First-principles data

PBEsol run on TaCs3O2S2 (Imm2, orthorhombic) (remark: doubtful) finished: hole mass (harmonic mean over directions) = 2.785 m_e
PBEsol run on GeHf5N8 (F-43m, cubic) (remark: doubtful) finished: hole mass (harmonic mean over directions) = 0.642 m_e